Computed values

Formula	Symmetry	System	Method	Remark	Result
amorphous In-Ga oxide (In:Ga = 1:1)	-	O atom (bonded to 1 In and 2 Ga; 3.58 Å from the defect) at an O vacancy (charge +2; the missing O was bonded to 1 In and 2 Ga; nearest metals Ga at 1.8 Å, In at 1.9 Å, Ga at 2.9 Å, Ga at 3.2 Å and In at 3.7 Å)	DFT-r2SCAN	such values missed their lab check; a learned potential made the glass	quadrupole coupling C_Q of ¹⁷O 4.22 MHz; field-gradient asymmetry η 0.45
wurtzite AlN	P63mc	Ge on Al's site next to Ti on Al's site, charge -2	DFT-r2SCAN	-	Bader charge of N (one atom 2.0 Å from the defect's centre) -2.16 e; Bader charge of N (one atom 2.2 Å from the defect's centre) -2.22 e; Bader charge of N (mean over 2 atoms 2.6 Å from the defect's centre) -2.31 e; Bader charge of Al (mean over 2 atoms 2.7 Å from the defect's centre) 2.41 e; Bader charge of Al (mean over 2 atoms 2.9 Å from the defect's centre) 2.41 e; Bader charge of N (mean over 2 atoms 3.0 Å from the defect's centre) -2.22 e
β-Si<sub>3</sub>N<sub>4</sub>(0001) surface terminated with 6.0 NH<sub>2</sub> and 6.0 NH per nm²	-	band of the antisymmetric N-C stretch of CH3 bonded to N (one mode per cell) at the reacting site after the step N-H* + SiMe2(NMe2)2 → N-SiMe2(NMe2)* + HNMe2, slab model with a cell area of 1.5 nm²	r²SCAN+rVV10	not checked against measurements; the product may have lower forms	infrared intensity (per cell, field normal to the surface) 3.9 km/mol
In-Zn-O in the amorphous phase (In:Zn at. ratio 1:2)	-	O atom (bonded to 3 In and 1 Zn at 1.99 to 2.27 Å), quenched structure 6, no defects	LAK on r²SCAN geometries	such values missed their lab check; a learned potential made the glass	quadrupole coupling C_Q of ¹⁷O -1.77 MHz
Ru(EtCp)2 adsorbed on Ru(10-15) precovered with 11.8 H per nm²	-	periodic surface cell of 1.69 square nanometres	RPBE//rev-vdW-DF2	the same calculation in rev-vdW-DF2 missed its lab check on clean surfaces; an adsorbate's ring lies on the surface, and has nearly left its metal; an adsorbed state may be short-lived	adsorption energy (negative if bound) 1.53 eV; change in adsorption energy from the clean surface (positive if weaker) 1.24 eV
a-Nb<sub>2</sub>O<sub>5</sub>	-	one Kr atom, at rest in the deepest energy well of a single cell, centered 2.72 Å from the closest atom of the undisturbed matrix, with a closest contact of 2.92 Å between Kr and O	r²SCAN+rVV10	a learned potential made the glass	Bader charge of Kr 0.03 e; largest displacement of an atom of the glass 0.25 Å; strain energy of the glass 0.14 eV
otherwise H-terminated Ge(001)-(2×1)	-	reaction Si2Cl6(g) → Si2Cl5* + Cl* (dissociative adsorption) at the two atoms of one dimer (bare Ge and bare Ge), 2.56 nm² simulation cell	transition-state theory on HSE06-D3(BJ)//r²SCAN+rVV10	r2SCAN+rVV10 missed its lab check on barriers; a barrierless path may exist	log10 of the rate of crossing the barrier in s⁻¹ (from the gas at 1 Torr, per free site, 300 °C) 2.3; log10 of the rate of crossing the barrier in s⁻¹ (from the gas at 1 Torr, per free site, 400 °C) 2.0; log10 of the rate of crossing the barrier in s⁻¹ (from the gas at 1 Torr, per free site, 500 °C) 1.8; log10 of the rate constant of crossing the barrier in s⁻¹ (from the adsorbed state, 300 °C) 8.1; log10 of the rate constant of crossing the barrier in s⁻¹ (from the adsorbed state, 400 °C) 8.7; log10 of the rate constant of crossing the barrier in s⁻¹ (from the adsorbed state, 500 °C) 9.1
reaction Ir(EtCp)(CO)2* → Ir(EtCp)(CO)* + CO* on Ir(111)	-	-	RPBE//rev-vdW-DF2	an adsorbate's ring lies on the surface, and has nearly left its metal; the top lies below the separated reactants or products	activation barrier from the adsorbed reactant -0.22 eV
hexagonal Ti<sub>2</sub>AlN	P6<sub>3</sub>/mmc	Be<sub>Ti</sub>	DFT-r2SCAN	-	magnetic moment of Be 0 μB; relaxation volume -3.6 Å³; shortest Be-N distance 1.82 Å
amorphous Ga<sub>2</sub>O<sub>3</sub>	-	Ga atom (with a share of the trapped electrons; neighbours O at 1.85, 1.89 and 1.92 Å; nearest metal Ga at 2.41 Å; 5.18 Å from the defect) at interstitial H (charge -1; as a hydroxyl; nearest metals Ga at 2.4 Å, Ga at 2.6 Å, Ga at 2.8 Å, Ga at 2.8 Å and Ga at 2.9 Å)	r²SCAN ΔSCF	not checked against measurements; a learned potential made the glass; metals trap two of the electrons; without the cell's charged background, about 0.2 eV higher per unit of positive charge	core-level Ga 2p binding-energy shift (relative to its element's mean in the defect-free film) -0.37 eV
single Cl-for-O substitution in amorphous-phase InGaZnO<sub>4</sub>	-	O site originally coordinated by two Ga at 1.83 and 1.85 Å and one Zn at 1.96 Å	DD-PBE0	a learned potential made the glass; not checked against measurements; one site in one model	Fermi level, counted upwards from the conduction band minimum, at which the ion takes two electrons and parts into a neutral O vacancy and a distant ion (charge +1) 0.17 eV
cubic aluminum arsenide	F-43m	C_As at the As core of the 30° Shockley partial dislocation, Burgers vector 1/6⟨112⟩, line along ⟨110⟩, glide plane (111), core structure: glide set, with its core atoms paired along the line, one defect per 16.1 Å of line	HSE06 on r²SCAN geometries	not checked against measurements	most stable charge state (at the core, Fermi level at mid-gap) -1 e; most stable charge state (in the bulk, Fermi level at mid-gap) -1 e
clean (111) surface of copper	-	Cl atom (in Cl2MoO; bonded to Mo, and to Cu of the surface; one of 2 alike) of the adsorbed product of the step MoO2Cl2 → MoOCl2* + O*, coverage 1.14 × 10¹⁴ cm⁻²	RPBE ΔSCF on r²SCAN+rVV10 geometries	not checked against measurements; not fully relaxed in its magnetic state; the product may have lower forms	core-level Cl 2p3/2 binding-energy shift (relative to Cl bonded to Mo in gaseous MoO2Cl2, after adding the adsorbate-free surface's work function) -2.99 eV
initially clean Pd(111) after adsorption of 3.8 F atoms per nm²	-	removal of one surface atom as Pd(g), in-plane supercell area: 0.79 nm2	rev-vdW-DF2//r²SCAN+rVV10	not checked against measurements; an upper bound; its electronic state is in doubt; r2SCAN+rVV10's magnetism here may be an artefact	removal energy (at the easiest site found, with any ligands taken from the surface) 4.52 eV
monoclinic zirconium dioxide	-	N<sub>i</sub>, μ<sub>tot</sub>(q = +4) = 1 μB, μ<sub>tot</sub>(q = +3) = 0 μB, q = +4 in a metastable atomic configuration	HSE06 + one-dimensional multiphonon theory	one charge is never the lowest (negative U); the host also self-traps holes; from an extrapolated curve; the repulsion is overstated; such values missed their lab check badly, and real capture can be far faster	direct multiphonon capture cross-section at 300 K (hole capture at charge +3) 1.4e-24 cm²; direct multiphonon capture cross-section at 450 K (hole capture at charge +3) 1.7e-22 cm²; direct multiphonon capture coefficient at 300 K (hole capture at charge +3) 8.8e-18 cm³/s
cubic STO	-	Co<sub>Ti</sub>	DFT-r2SCAN	-	unpaired electrons (charge +3) 2
bare bixbyite In2O3(111)	-	ligand transfer O* + TaF5 → O-TaF4* + F*, which hands F to a top In atom (originally bonded to 5 O), 1.78 nm² cell	HSE06-D3(BJ)//r²SCAN+rVV10	not checked against measurements; the ligand ends on another atom	reaction energy (from the separated reactants to the product) -2.17 eV
hydroxylated wurtzite ZnO(10-10), with 3.0 terminal OH, 3.0 bridging OH and 3.0 H2O per nm²	-	reaction O-H* + WF6 → O-WF5* + HF (first ligand exchange), 1.34 nm² cell	r²SCAN+rVV10	other bonds change too	length of the new W-O bond in the product 1.78 Å
amorphous SiO<sub>2</sub> with a surface OH concentration of 4.1 per nm²	-	reaction O-H* + O-SiH2Me* → (O)2SiHMe* + H2 (later ligand exchange; following O-H* + SiH3Me → O-SiH2Me* + H2; the grafted Si is bonded to one O of the surface), 1.45 nm² simulation cell	r²SCAN+rVV10	one patch of a glass that a learned potential made	Bader charge of the reacting Si atom at the transition state 3.05 e
cubic trinickel silicide	Pm-3m	Ir<sub>Ni</sub>	DFT-r2SCAN	-	Bader charge of Ir -1.14 e; magnetic moment of Ir 0.04 μB; relaxation volume 5.6 Å³; shortest Ir-Si distance 2.48 Å; shortest Ir-Ni distance 2.52 Å
rearranged amorphous Al<sub>2</sub>O<sub>3</sub> with F	-	one impact of a neutral 35 eV Ar atom, incident along the surface normal, on a trajectory passing 1.32 Å from the F atom 0.7 Å above the top and 1.45 Å from the Al atom 0.5 Å below the top, substrate at 0 K, at the moment of maximum force on the projectile	r²SCAN molecular dynamics	one trajectory, not a mean; a learned potential made the glass	force on the projectile 24.4 eV/Å; distance from the projectile to the nearest O atom 1.68 Å; depth of the projectile (below the host's highest atom, negative above it) -0.10 Å; kinetic energy of the projectile 14.02 eV
aqueous Si-N scission with F⁻ as the etching species (SiF<sub>3</sub>-N(CH<sub>3</sub>)SiH<sub>3</sub> cluster for SiCN)	-	explicit solvation by 3 further H2O, 1 mol dm⁻³ etchant, by an associative mechanism	ωB97M-V/C-PCM//B3LYP-D4	this method missed its lab check; ωB97M-V's Si-N barriers are far below those from measured etch rates	Gibbs energy barrier at 25 °C (largest rise from the reactants or any minimum reached first) 39.2 kJ/mol; log10 of the Eyring rate per bond in s⁻¹ (25 °C, 1 mol/L of etchant) 5.9
ZnTe (F-43m) at 6.25% As occupancy of the Te site (1.1×10²¹ As atoms per cm³)	-	periodically repeated neutral impurity, at the pure host's r2SCAN+rVV10 lattice constants, SOC not included	TASK on r²SCAN geometries	the same calculation in HSE06 missed its lab check	calculated change in the band gap (undoped host with as many holes in jellium) 0.024 eV; rise of the absorption edge (undoped host with as many holes in jellium) 0.474 eV; optical effective mass (undoped host with as many holes in jellium) 0.542 m_e; unscreened plasma energy (undoped host with as many holes in jellium) 1.68 eV
an extra Cl atom in amorphous TiN	-	mean over cells, without zero-point energy	DFT-r2SCAN	not checked against measurements; the glass itself settled at a site, which makes this unsure; a most stable site has a host atom moved to another place, and a lower one may have been missed; one hop may have a higher saddle; an unconverged hop may be higher; a site's energy may be too low, if the glass itself settled; the chain of hops may not join up in DFT; for H in metallic glasses such barriers are mostly above the measured ones; a learned potential made the glass	activation energy of diffusion 4.11 eV
zinc-blende SiGe	F-43m	B on Si's site next to Sb on Si's site, an ordered alloy, charge 0, Cs symmetry, atom: the defect's B, with 4 Ge as neighbours	DFT-r2SCAN	-	single-atom (Einstein) wavenumber (stiffest axis, with all other atoms held) 543 cm-1; single-atom (Einstein) wavenumber (middle axis, with all other atoms held) 528 cm-1; single-atom (Einstein) wavenumber (softest axis, with all other atoms held) 524 cm-1
1L AgGaP<sub>2</sub>Se<sub>6</sub> (CuInP<sub>2</sub>S<sub>6</sub> prototype)	-	polar initial guess, then relaxed	DFT-r2SCAN	not checked against measurements; it has no polar well	valence band maximum relative to the vacuum above -5.668 eV; conduction band minimum relative to the vacuum above -4.398 eV
wurtzite gallium nitride	-	Fe<sub>Ga</sub>–Si<sub>Ga</sub> pair, charge 0, C1 symmetry, local vibrational mode: the 4th highest of 8, mainly a stretch of N-Si	DFT-r2SCAN	may lie within the host's longitudinal optical band	share of the mode's kinetic energy (on an N 1.79 Å from the defect's Si) 0.52; share of the mode's kinetic energy (on the defect's Si) 0.17
pristine (001) facet of m-HfO<sub>2</sub>	-	Cl atom (bonded to B) of intact adsorbed BCl3, coverage 0.95 × 10¹⁴ cm⁻²	PBEsol ΔSCF on r²SCAN+rVV10 geometries	not checked against measurements; the surface is metastable, as it has a lower form; at best metastable, as a reacted form is lower; a bond of the surface opens	core-level Cl 2p3/2 binding-energy shift (relative to Cl bonded to B in gaseous BCl3) -1.92 eV
gaseous AlCl(NH3)	-	name: amminechloroaluminium	binary-encounter-Bethe (BEB) theory on G0W0 levels//ωB97X-D3(BJ)	not checked against measurements	electron-impact ionization rate coefficient (Maxwellian electrons, kT = 2 eV) 1e-15 m³/s; electron-impact ionization rate coefficient (Maxwellian electrons, kT = 3 eV) 5.5e-15 m³/s; electron-impact ionization rate coefficient (Maxwellian electrons, kT = 5 eV) 2.6e-14 m³/s; electron-impact ionization rate coefficient (Maxwellian electrons, kT = 10 eV) 1e-13 m³/s
SiH<sub>2</sub>Cl<sub>2</sub>* → SiHCl<sub>2</sub>* + H* on CoSi(100) (Co/Si-terminated) with 3.2 nm⁻² of preadsorbed N,N'-dimethylacetamidinate	-	1.56 nm² cell, Me-amd: N,N'-dimethylacetamidinate	harmonic transition-state theory on r²SCAN+rVV10//rev-vdW-DF2	the same calculation in rev-vdW-DF2 missed its lab check on clean surfaces' barriers; it may split as it lands; the layer has a lower arrangement that the search missed; only an estimate, as no saddle converged; the slab's lower magnetic state isn't used	log10 of the forward rate constant in s⁻¹ (200 °C) 13.0; log10 of the forward rate constant in s⁻¹ (300 °C) 13.1; log10 of the forward rate constant in s⁻¹ (400 °C) 13.1
In-Ga-O in the amorphous phase (In:Ga at. ratio 2:1)	-	O atom (bonded to 4 In; 2.99 Å from the defect) at an O vacancy (charge +2; the missing O was bonded to 2 In and 1 Ga; nearest metals Ga at 1.9 Å, In at 2.5 Å, In at 2.8 Å, In at 3.2 Å and In at 3.6 Å)	HSE06 on r²SCAN geometries	such values missed their lab check; a learned potential made the glass; includes a lasting rearrangement of the glass	quadrupole coupling C_Q of ¹⁷O -1.76 MHz
a free-standing (101) film of 3 cation layers cut from tetragonal (P42/nmc) Hf0.5Zr0.5O2	-	indexed on a 3.6 × 3.6 × 5.2 Å cell, Hf and Zr in alternate planes, with 4 × (O replaced by 2 F) on each face per 45 Å² cell	one-shot HSE06 on r²SCAN+rVV10 orbitals and geometries	not checked against measurements; the bare film is only metastable; it may have no barrier to the lower form; only metastable	energy change from the bare film (per O replaced by 2 F, taking up HF and giving off H2O, negative if favorable) -1.250 eV; change in ionisation energy from the bare film (from the bulk band edge, mean of both faces) 2.78 eV